Within PBEsol (partly with r2SCAN force constants) + T-matrix and Boltzmann transport, an Er-on-Ga substitution in beta-gallium(III) oxide (neutral defects on octahedrally coordinated Ga sites at 1×10²⁰ cm⁻³, orientation-averaged) (remark: the same calculation in r2SCAN missed its lab check) is found to have a lattice thermal conductivity at 300 K with defect scattering from the mass difference only of 14.9 W/mK and a lattice thermal conductivity κ_L at 300 K including only the force-constant perturbation of the defect of 14.5 W/mK. the gas-phase reaction [La(OiPr)3]2 → 2 La(OiPr)3 was studied in a collision-limit estimate on r2SCAN-D4//PBE0-D3(BJ) (remark: not checked against measurements), where its log10 of the upper limit to the high-pressure-limit rate constant (s⁻¹) at 200 °C equals -1.5, its log10 of the upper limit to the high-pressure-limit rate constant (s⁻¹) at 300 °C equals 2.7 and its log10 of the upper limit to the high-pressure-limit rate constant (s⁻¹) at 400 °C equals 5.6. An O atom (bonded to 2 In and 1 Ga at 1.85 to 2.16 Å) in reduced-density amorphous InGaZnO4 (ρ = 4.75 g cm⁻³) (no defects, quench #4) was studied in HSE06 on r2SCAN geometries (remark: such values missed their lab check; a learned potential made the glass), where its oxygen-17 quadrupolar coupling C_Q equals 5.01 MHz. An unsupported 1.43-nm-thick nanosheet with (0001) faces, made of molybdenum phosphide [P-6m2, #187] (9 atomic layers, symmetric Mo termination) was studied in r2SCAN (remark: this method missed its lab check on elements' work functions), where its electron work function equals 4.13 eV. a free-standing (112) slab of tetragonal (P42/nmc) HfO2 with 8 cation layers (indexed using lattice constants 3.6 × 3.6 × 5.2 Å, double-sided O adsorption as peroxo species, +3 O per face per lateral cell of 36 Å²) was studied in one-shot HSE06 on r2SCAN+rVV10 orbitals and geometries (remark: not checked against measurements; it may have no barrier to the lower form; only metastable; the k-mesh can miss a band edge), where its E_ea relative to the bulk conduction-band edge (mean of both sides) equals 3.06 eV. Within r2SCAN+rVV10, the etch step *In + *PH2 + HCl(g) → *In-Cl + PH3(g) (HCl turning PH2 into PH3; once the site has reacted with 2 HCl) on bare InP(110) surface (in-plane supercell area: 1.47 nm2) (remark: the reference surface relaxed to a lower form) is found to have a length of the newly formed In-Cl bond in the product of 2.36 Å. An Al atom (bonded to 4 O at 1.71 to 1.93 Å; 2.0 Å into the amorphous Al2O3 from the interface) in a stack of Al2O3 on (001) silicon was studied in PBEsol ΔSCF on HSE06 geometries (remark: atoms' shifts narrowly missed their lab check; one small model of the interface; the frozen core made Al's shifts 12% off in test molecules), where its Al 2p core-electron binding energy shift (ΔCEBE), with the a-Al2O3 interior average set to zero equals -0.47 eV, its Al 2p BE shift due to initial-state effects, relative to the average BE inside the a-Al2O3 layer equals -0.12 eV and its screening contribution to the Al 2p binding energy shift relative to the average in the amorphous Al2O3 interior equals -0.35 eV. Within B2GP-PLYP-D3(BJ)//ωB97X-D3(BJ), gaseous AlMe(NMe2)2 (name: bis(dimethylamido)(methyl)aluminium) is found to have a vertical ionization energy of 7.72 eV. Substitutional O solute on the Si site at a coherent (111) twin boundary in silicon carbide [F-43m, #216] (rotational twin, charge state 0) was studied in r2SCAN, where its μ(O) at the nearest site to the fault plane equals 0.00 Bohr magnetons and its magnetic moment of O far from the fault equals 0.00 Bohr magnetons. Within harmonic transition-state theory on RPBE//rev-vdW-DF2, the elementary step SiCl3* + * → SiCl2* + Cl* on tetragonal MoSi2(112) with Si termination is found to have a log₁₀ of the forward rate constant k_f (s⁻¹) at 200 °C of 6.0, a log₁₀ of the forward rate constant k_f (s⁻¹) at 300 °C of 7.1, a log₁₀ of the forward rate constant k_f (s⁻¹) at 400 °C of 7.9 and a log10 of the reverse reaction rate per site in s⁻¹ at unit coverages and 300 °C of 5.9. Mo migration by the vacancy mechanism in Ti2N [P42/mnm] (on Ti's site, paired with a vacancy of Ti) was studied in RPBE on r2SCAN geometries (remark: not checked against measurements; activation energies built on it missed their lab check), where its activation energy for migration in three dimensions equals 3.05 eV and its peak energy of the highest impurity–vacancy exchange step, measured from the most strongly bound impurity–vacancy pair equals 3.05 eV. Within LAK + Boltzmann transport with a constant mean free path, Cu4La5P4O4Cl2 [I4/mmm, #139] (DFT-r2SCAN optimised crystal structure) (remark: the same calculation in r2SCAN missed its lab check; may not be converged; so anisotropic that a polycrystal's value can lie far from the mean; numerically unsure, as it hardly conducts in one direction) is found to have a Hall carrier density at 295 K from the absolute value of the average Hall coefficient of 0.122 ×10²² cm⁻³. Within r2SCAN, an In atom (neighbours O at 2.05, 2.11, 2.11, 2.19 and 2.55 Å; nearest metal Zn at 3.05 Å; 4.22 Å from the defect) at an O vacancy (charge +1; the missing O was bonded to 1 In, 1 Ga and 1 Zn; nearest metals Ga at 1.7 Å, Zn at 1.9 Å, In at 2.1 Å, In at 3.2 Å and Ga at 3.3 Å) in amorphous indium gallium zinc oxide with an atomic ratio of In:Ga:Zn = 4:2:3 (remark: a learned potential made the glass; this form is never the stable one in HSE06) is found to have a s contribution to the local spin moment in the PAW sphere of 0.002 electrons, a p-electron spin moment of the atom within its PAW sphere of 0.000 electrons and a d-projected spin population within the atomic PAW sphere of 0.000 electrons. zinc blende GaN with Li on 2.08% of the cation sites and Zr on 4.17% of the cation sites (stress-free, one quasi-random Ga45Zr2LiN48 cell) was studied in PBEsol (remark: not checked against measurements), where its a lattice parameter equals 4.520 Å. Ca on Nb's site in B-Nb2O5 [C2/c] was studied in HSE06 (remark: a charge may not be stable), where its photoluminescence linewidth at 300 K for recombination of a conduction-band electron with the defect in charge state -2 equals 0.86 eV. The recoil ejection of SiH from the surface of Si(111), with one H on each top Si atom, then modified (added H: 1.7 per nm²) (kick along the outward normal to the group SiH as a whole, which has 3 Si-Si bonds to the surface and whose Si lies 1.50 Å below the highest atom, 1.15 nm² cell at 0 K, one trajectory after a recoil of 9.896 eV) was studied in r2SCAN molecular dynamics, where its kinetic energy of SiH along the surface normal at t = 97.69 fs equals 0.40 eV.